First-principles data

Crystal, Symmetry, System, Method, Remark, Result
trigonal CdHg2ZnS4 (11-20), "P3m1, no. 156", 8.1 Å thick film, DFT-HSE06, -, surface energy 0.23 J/m²
orthorhombic BaNi2Si, "Pmmn, no. 59", -, DFT-r2SCAN, -, V/N 19.8 Å³ per atom
monoclinic IrCo2, "C2/m, no. 12", -, PET-OMat-S (machine-learned potential), -, ΔE_f 0.02 eV/atom
orthorhombic ScAu3, "Pmmn, no. 59", -, DFT-r2SCAN, -, V/N 18.0 Å³ per atom
tetragonal Ti3AuAl2 (110), "P4/mmm, no. 123", 8.0 Å thick film, DFT-PBEsol, -, work function Φ 4.16 eV
tetragonal TaCu2Al (110), "P4/mmm, no. 123", 8.1 Å thick film, DFT-HSE06, doubtful, electronic density of states near the Fermi level (within about 0.2 eV) 0.377 states/eV per atom
monoclinic LaAsP, "P2_1/c, no. 14", -, PET-MAD-S 1.6 (machine-learned potential), -, polycrystalline shear modulus in the Voigt-Reuss-Hill approximation 36.96 GPa; Hill Young's modulus E_H 92.01 GPa; Poisson's ratio (Voigt–Reuss–Hill average) 0.245
lautite (CuAsS), "Pnma, no. 62", "(110) slab, 3.6 Å thick film", DFT-r2SCAN, doubtful: it includes the strain energy of another functional's geometry, surface energy 0.55 J/m²
tetragonal RuCo2GeSi2, "P4mm, no. 99", -, DFT-r2SCAN, doubtful; without LO-TO splitting, highest optical phonon frequency at Γ 430 cm⁻¹
orthorhombic AgSn5, "Fmmm, no. 69", "neutral tin-site vacancy (V_{Sn}) (13-fold site), 24-atom supercell", DFT (LDA), -, electronic density of states near the Fermi level (within about 0.4 eV) 0.452 states/eV per atom
tetragonal Sc5RuPd4 (110), "P4/mmm, no. 123", 9.1 Å thick film, DFT-r2SCAN, doubtful, electronic density of states near the Fermi level (within about 0.2 eV) 0.566 states/eV per atom
trigonal KLi2LuSb2, "P-3m1, no. 164", -, PET-OMAD-S (machine-learned potential), -, lowest zone-center optical phonon frequency (negative if imaginary) 74.61 cm⁻¹